DFT results

In₄NPAs₂ (#8), biaxially strained by +2% in the (001) plane, cell otherwise fixed by PBE -> E_strain 8.323 meV per atom, avg. in-plane stress (+ = tension) 2.557 GPa
Na2In2GeS6 (Cc), +0.8% uniaxial strain along [001] by PBEsol -> E_strain 0.122 meV per atom, longitudinal stress in uniaxial tension (+) or compression (−) 0.285 GPa
Co₃NiCu₂ (#8), under uniaxial strain of -2% in the [010] direction by EAM (force field) -> E_strain 2.874 meV per atom, longitudinal stress in uniaxial tension (+) or compression (−) -4.259 GPa
ordered Al₀.₅In₁.₅O₃ (#146), biaxially strained by +1.6% in the (0001) plane, cell otherwise fixed by PET-OMat-S (machine-learned potential) -> E_strain 7.854 meV per atom, avg. in-plane stress (+ = tension) 6.363 GPa
In3GaPSb3 (Pmm2), +3.6% uniaxial strain along [001] by PBE (remark: doubtful) -> E_strain 5.498 meV per atom
ordered HgSe₀.₈Te₀.₂ (#119), under uniaxial strain of +1.5% in the [100] direction by MACE-MPA-0 (machine-learned potential) -> E_strain 0.853 meV per atom, longitudinal stress in uniaxial tension (+) or compression (−) 0.567 GPa
ordered CoGe₀.₂₅Si₀.₇₅ (#146), +1% isotropic strain within the (0001) plane by r2SCAN -> E_strain 2.778 meV per atom, avg. in-plane stress (+ = tension) 4.094 GPa
Zn₅SSe₂Te₂ (#44), under uniaxial strain of -2.4% in the [100] direction by CHGNet 0.3.0 (machine-learned potential) -> E_strain 1.422 meV per atom, longitudinal stress in uniaxial tension (+) or compression (−) -0.736 GPa
MnCo₄Ni₃ (#115), under uniaxial strain of +1% in the [001] direction by MEAM (force field) -> E_strain 0.533 meV per atom, longitudinal stress in uniaxial tension (+) or compression (−) 1.537 GPa
Cu2ZnGeTe4 (I-42m), +2.4% biaxial strain in the (001) plane, other dimensions held by PET-OMat-S (machine-learned potential) -> E_strain 9.953 meV per atom, avg. in-plane stress (+ = tension) 2.242 GPa
Ruddlesden-Popper Sr₂ZrO₄, -2.4% uniaxial deformation along [001], cell otherwise fixed by rigid-ion Morse (force field) -> E_strain 6.416 meV per atom, longitudinal stress in uniaxial tension (+) or compression (−) -5.603 GPa
ordered Sn₀.₂₅Si₀.₂₅Ge₀.₅ (#8), +2% uniaxial deformation along [100], cell otherwise fixed by PBE -> E_strain 3.578 meV per atom, longitudinal stress in uniaxial tension (+) or compression (−) 2.120 GPa
ordered Ta₀.₅Nb₀.₅As (#44), +0.8% isotropic strain within the (100) plane by r2SCAN -> E_strain 1.751 meV per atom, avg. in-plane stress (+ = tension) 2.214 GPa
zinc blende ZnS (#216), biaxially strained by +2% in the (001) plane, cell otherwise fixed by PET-OMAD-S (machine-learned potential) -> E_strain 7.569 meV per atom, avg. in-plane stress (+ = tension) 3.027 GPa
niccolite (NiAs), +2.25% uniaxial deformation along [112̄0], cell otherwise fixed by PET-MAD-S 1.6 (machine-learned potential) -> E_strain 4.478 meV per atom, longitudinal stress in uniaxial tension (+) or compression (−) 4.501 GPa
PbSn4Se5 (I4/mmm), -1.2% biaxial strain in the (001) plane by PET-MAD-S 1.6 (machine-learned potential) -> E_strain 3.138 meV per atom, avg. in-plane stress (+ = tension) -1.609 GPa
Ba2ZrTiO6 (Fm-3m), -1.5% uniaxial strain along [110] by PET-OMAD-S (machine-learned potential) -> E_strain 2.354 meV per atom, longitudinal stress in uniaxial tension (+) or compression (−) -3.757 GPa
ordered Ga₀.₇₅Al₀.₂₅As (#6), -1% isotropic strain within the (001) plane by PET-MAD-S 1.6 (machine-learned potential) -> E_strain 2.300 meV per atom, avg. in-plane stress (+ = tension) -1.639 GPa
W₂MoSi₆ (#21), under uniaxial strain of +4.5% in the [100] direction by PBE -> E_strain 27.83 meV per atom, longitudinal stress in uniaxial tension (+) or compression (−) 13.85 GPa
BaFe₂S₄ (#87), under uniaxial strain of -1.5% in the [001] direction by LDA -> E_strain 2.828 meV per atom, longitudinal stress in uniaxial tension (+) or compression (−) -3.087 GPa
RbC₈ (#191), +3% isotropic strain within the (0001) plane by CHGNet 0.3.0 (machine-learned potential) (remark: doubtful: it relaxed to a cell whose proportions differ from the given one's by over 8%) -> E_strain 40.38 meV per atom, avg. in-plane stress (+ = tension) 15.34 GPa
Si₂GeO₆ (#21), -1% isotropic strain within the (001) plane by LDA -> E_strain 1.115 meV per atom, avg. in-plane stress (+ = tension) -1.115 GPa
ordered Si₀.₅Ge₀.₅ (#164), +3% isotropic strain within the (0001) plane by LAK -> E_strain 24.83 meV per atom, avg. in-plane stress (+ = tension) 5.647 GPa
ordered PbS₀.₈Se₀.₂ (#12), +1.5% isotropic strain within the (001) plane by PBE -> E_strain 3.557 meV per atom, avg. in-plane stress (+ = tension) 1.430 GPa